AgLi2IrH6 (silver lithium iridium hydride) in P-3m1, no. 164
functional: PBEsol
lowest zone-center optical phonon frequency (negative if imaginary): -197.2 cm⁻¹
mean clamped-ion dielectric constant: 4.228
direction-averaged n(0): 2.056
birefringence (ne − no): 0.242

CdGe2Hg3P8Si2 in C2, no. 5, at the lattice parameters of CdHg3Sn2Si2P8
functional: r2SCAN
near-Fermi-level density of states (DOS, window half-width ≈ 0.4 eV): 0.181 states/eV per atom

intermetallic TaPd2Al in P6_3/mmc, no. 194
functional: PBEsol
formation energy: -0.5 eV atom⁻¹

Y4AuAsSe2 in P2/m
functional: r2SCAN
near-Fermi-level density of states (DOS, window half-width ≈ 0.2 eV): 0.534 states/eV per atom

MnNi3Pt in I4mm, on the lattice of MnNi3Co
functional: HSE06
near-Fermi-level density of states (DOS, window half-width ≈ 0.2 eV): 0.226 states/eV per atom
spin polarization near the Fermi level: -12.66 %
largest local spin magnetic moment μ_spin: 3.798 Bohr magnetons

In2SSb2Te5, freestanding sheet
functional: r2SCAN
electron affinity: 4.9 eV

Ti4InSnC2 in P-6m2
functional: HSE06
bulk elastic modulus: 148 GPa

Hf2ZrW3N6 (hafnium zirconium tungsten nitride) in P-62m, no. 189
functional: LDA
formation energy: -1.3 eV atom⁻¹